Calculated properties

Crystal	System	Theory	Remark	Result
slab model of the orthorhombic Pbcn Hf0.5Zr0.5O2 (100) surface (free-standing, 6 cation layers)	planes indexed in a 4.9 × 5.7 × 5.2 Å lattice, alternating hafnium and zirconium planes, 2 F replacing oxygen at each of 1 site(s) per 30 Å² per face	r2SCAN+rVV10	not checked against measurements	effective coordination number in cation layer 1 from the surface, averaged over both faces 5.2; effective coordination number in cation layer 2 from the surface, averaged over both faces 5.9; effective coordination number in cation layer 3 from the surface, averaged over both faces 5.8
slab model of the tetragonal HfO2 (001) surface (P42/nmc, free-standing, 8 cation layers)	both surfaces with 2 × (2 F in place of one O) per 25 Å² cell each, indexed to a 3.6 Å × 3.6 Å × 5.2 Å cell	r2SCAN+rVV10	not checked against measurements; it may have no barrier to the lower form; only metastable	effective coordination number in cation layer 1 from the surface, averaged over both faces 6.5
slab model of the orthorhombic Pbcn ZrO2 (100) surface (free-standing, 6 cation layers)	pristine surface, indexed using lattice parameters 5.0, 5.6 and 5.2 Å	r2SCAN+rVV10	not checked against measurements; the Pbcn crystal isn't quite a minimum; it may have no barrier to the lower form; only metastable	effective coordination number in cation layer 1 from the surface, averaged over both faces 4.75; effective coordination number in cation layer 2 from the surface, averaged over both faces 6.25; effective coordination number in cation layer 3 from the surface, averaged over both faces 5.65